DFT results

Crystal; Symmetry; Method; Remark; Enthalpy of formation [eV per atom]; experiment
Cd2SnGeAs4; I-42m; DFT-HSE06; -; -0.1; -
Ti3Mo2Ni; #123; DFT-r2SCAN; -; -0.2; -
ordered Cs0.5Rb0.5Li2As0.5P0.5; #25; DFT-PBEsol; -; -0.5; -
In3AsS3; Cm; DFT (LDA); doubtful: it includes the strain energy of another functional's geometry; -0.5; -
CsNaPtH2; #160; DFT-HSE06; -; -0.3; -
B19 VPt; -; DFT-PBEsol; -; -0.6; -
CaLaRu2Sn2; P4mm; mBEEF; doubtful: it includes the strain energy of another functional's geometry; -0.6; -
ordered Ge0.75Sn0.25Se0.25Te0.75; #123; PET-OMAD-S (machine-learned potential); -; -0.1; -
potassium metaarsenate; #148; DFT-HSE06; -; -1.5; -
MoPdNi4; #216; RPA@PBEsol; doubtful: it includes the strain energy of another functional's geometry; 0.0; -
ordered Zn0.75Cd0.25O; #221; DFT-PBEsol; -; -1.2; -
BaSrSnS4; #40; r2SCAN+SOC; -; -1.7; -
Al4BNP4; #160; DFT-r2SCAN; -; -0.5; -
RbHgScF6; P312; DFT-HSE06; -; -3.0; -
D022-Mn3Ga; -; LAK; doubtful: it includes the strain energy of another functional's geometry; -0.1; -
hafnium monosilicide; #225; r2SCAN+SOC; -; -0.6; HfSi (Pnma): formation enthalpy = -34 kcal/mol (298 K, listed as formation energy)
Cd2SnPbGe2P2As2; P1; r2SCAN+SOC; -; 0.0; -
Ti7InN2; #225; DFT-PBEsol; -; -0.9; -
BaMg2Si2; #139; SCAN+rVV10; -; -0.4; -
zinc fluorotitanate; #225; DFT-PBEsol; -; -3.0; -
ordered InAs0.5Sb0.5; #122; PBEsol+D3(BJ); doubtful: it includes the strain energy of another functional's geometry; 0.0; -
ScZr2Si; #119; DFT-r2SCAN; -; -0.3; -
InAlPAs; R3m; SevenNet-l3i5 (machine-learned potential); -; -0.4; -
WCo2Ni; #123; DFT-PBEsol; -; -0.1; -